First-principles data

Q: What does DFT-PBEsol give for ReFeB4 (Pmma)?
A: The G-modulus is 233 GPa and the Young's modulus is 562 GPa.

Task: estimate the r2SCAN+rVV10 result for YAgTe2 (P3m1).
Answer: G-modulus 13 GPa and Young's modulus 35 GPa

Q: What does DFT (r2SCAN) give for FePd6Pt4Cd (P4/mmm)?
A: The G-modulus is 60 GPa and the Young's modulus is 164 GPa.

Q: What does DFT-PBEsol give for Na3Mg2NbO6 (C2/m)?
A: The G-modulus is 72 GPa and the Young's modulus is 176 GPa.

Q: What does DFT (r2SCAN) give for CoGa2S4 (cobalt thiogallate) (I-4)?
A: The G-modulus is 31 GPa and the Young's modulus is 78 GPa.

Q: What does DFT (r2SCAN) give for NaNiBi (Pnma)?
A: The G-modulus is 17 GPa and the Young's modulus is 46 GPa.

Q: What does DFT (r2SCAN) give for BaTaO3 (Pm-3m)?
A: The G-modulus is 100 GPa and the Young's modulus is 257 GPa.

Q: What does DFT (r2SCAN) give for SrSc3S4 (R-3m)?
A: The G-modulus is 55 GPa and the Young's modulus is 137 GPa.

Task: estimate the DFT (r2SCAN) result for BaTi2AlO (P4/nmm).
Answer: G-modulus 33 GPa and Young's modulus 85 GPa

Q: What does r2SCAN+rVV10 give for Rb3VTeSe3 (Pnma)?
A: The G-modulus is 7 GPa and the Young's modulus is 19 GPa.

Q: What does r2SCAN+rVV10 give for CaSn2As2 (R-3m)?
A: The G-modulus is 36 GPa and the Young's modulus is 86 GPa.

Task: estimate the DFT (r2SCAN) result for Ti3Tc3Co (Cmcm).
Answer: G-modulus 102 GPa and Young's modulus 263 GPa